double perovskite Ba2ScTaO6, tantalum-site tungsten; r²SCAN with HSE06 band edges (remark: further charges may be stable); zero-phonon line for hole capture in charge state 0 3.86 eV
Bi2Te2S on GeBi2Te4; r²SCAN+rVV10 with HSE06 band edges (remark: this method failed a lab check: barrier for holes); hole barrier from GeBi2Te4 into Bi2Te2S 0.259 eV
BaAuInSn2 (Imm2), 197Au Mössbauer spectrum; r²SCAN; Mössbauer quadrupole splitting of gold -0.33 mm/s; electric field gradient V_zz at Au -2.82 ×10²¹ V/m²; EFG asymmetry parameter η at the Au site 0.85
La2IrCu3Sn4 (P-4m2), 193Ir Mössbauer spectrum; r²SCAN; Mössbauer quadrupole splitting of iridium -1.69 mm/s; electric field gradient V_zz at Ir -10.9 ×10²¹ V/m²; EFG asymmetry parameter η at the Ir site 0.00
Ba3Y2O6 (I4/mmm), oxygen-site chlorine, Wyckoff 4e, fractional coordinates (0, 0, 0.3), defect formation energy minimized over allowed chemical potentials; r²SCAN with HSE06 band edges (remark: further charges may be stable); formation energy (E_F = E_g/2) -0.21 eV
Pd5Cu (C2/m); r²SCAN; Curie point temperature 181 K
FeBON (P4/nmm); r²SCAN + SOC; m_orb(Fe) for M ∥ c 0.014 Bohr magnetons; m_orb(Fe) for M ∥ a 0.036 Bohr magnetons
C14H18HgI2N2 (P-1); r²SCAN+rVV10; electric field gradient V_zz at Hg -24.2 ×10²¹ V/m²; EFG asymmetry parameter η at the Hg site 0.63; Hg quadrupolar coupling constant C_Q (absolute value) 227 MHz; highest Hg NQR frequency 121 MHz
CoFeS4 (P2_1/c); r²SCAN + SOC; Co orbital magnetic moment (spin quantization axis along [1 0 0.28]) 0.034 Bohr magnetons; Fe orbital magnetic moment (spin quantization axis along [1 0 0.28]) 0.002 Bohr magnetons; m_orb(Co) for M ∥ b 0.035 Bohr magnetons
ZrAuZnGa (Pmmm), 197Au Mössbauer spectrum; r²SCAN; Mössbauer quadrupole splitting of gold 1.40 mm/s; electric field gradient V_zz at Au 12.8 ×10²¹ V/m²; EFG asymmetry parameter η at the Au site 0.44
Mg2IrSi (P63/mmc); r²SCAN; electric field gradient V_zz at Ir -4.20 ×10²¹ V/m²; EFG asymmetry parameter η at the Ir site 0.00
SrPtSn2Ge (I4mm); r²SCAN; electric field gradient V_zz at Pt -9.20 ×10²¹ V/m²; EFG asymmetry parameter η at the Pt site 0.00
LaZnSbO (P4/nmm), oxygen-site nitrogen, Δμ at the growth limit of lowest defect ΔH_f; r²SCAN with HSE06 band edges; formation energy (E_F = E_g/2) 0.20 eV
Sr4RhTaO8 (Cmmm), tantalum-site tungsten, Δμ at the growth limit of lowest defect ΔH_f; r²SCAN with HSE06 band edges; formation energy (E_F = E_g/2) 0.80 eV
TaN/InAs(110) Schottky junction; r²SCAN; interfacial energy γ 0.87 J/m²
Sb(0001) contact to single-layer Bi2Se3; r²SCAN+rVV10 with HSE06 band edges (remark: this method failed a lab check: a barrier's change between two contacts, against spectra); n-type barrier height -0.856 eV; p-type barrier height 1.628 eV
Ti2Ir5Pt (Pbam); r²SCAN; electric field gradient V_zz at Pt -3.00 ×10²¹ V/m²; EFG asymmetry parameter η at the Pt site 0.08
rhombohedral perovskite LaAlO3, aluminum-site magnesium adjacent to aluminum-site magnesium; HSE06 (remark: the host may rearrange around Mg_Al–Mg_Al(0); a level of Mg_Al–Mg_Al may be missing); E_b (neutral pair from neutral constituents, isolated defects minus complex) 0.45 eV
Y3Mn2Fe7 (R-3m); r²SCAN + SOC; m_orb(Mn) for M ∥ c 0.002 Bohr magnetons; m_orb(Mn) for M ∥ a 0.000 Bohr magnetons
WMoS4 (P-3m1), holes; HSE06 + SOC; highest power factor normalised by the relaxation time at room temperature with a Seebeck coefficient of magnitude no less than 100 microvolts per K 2.4 ×10¹⁰ W/(m K² s); highest power factor normalised by the relaxation time at 600 K with a Seebeck coefficient of magnitude no less than 100 microvolts per K 8.1 ×10¹⁰ W/(m K² s); highest power factor normalised by the relaxation time at 900 K with a Seebeck coefficient of magnitude no less than 100 microvolts per K 22 ×10¹⁰ W/(m K² s)
CsSrNpBr6 (Cc); r²SCAN+rVV10; formation energy -2.09 eV atom⁻¹
Fr4HgSb2 (R-3m); r²SCAN+rVV10; electric field gradient V_zz at Hg -66.0 ×10²¹ V/m²; EFG asymmetry parameter η at the Hg site 0.00; Hg quadrupolar coupling constant C_Q (absolute value) 618 MHz; highest Hg NQR frequency 309 MHz
Tl2AgMnCl6 (I4/m); r²SCAN; Curie point temperature 413 K; stiffness constant D in the magnon dispersion E = Dq² 660 meV Å²; A_exch 4.3 pJ/m
Rb6AlSb3 (P21/m), electrons; HSE06 + SOC; maximum power factor divided by relaxation time at 600 K 8.8 ×10¹⁰ W/(m K² s)